Calculations on CoScSi (space group Pnma) ([100] axis strained uniaxially by -2.25%) with DFT (PBEsol) yield a longest distance from Sc to its first shell of neighbours of 3.317 Å and a mean transverse strain of 0.683 %.
With DFT (r2SCAN), we obtain for ScLa3 (space group Imm2) ([010] axis strained uniaxially by +2.4%) a longest distance from Sc to its first shell of neighbours of 3.886 Å and a mean transverse strain of -0.657 %.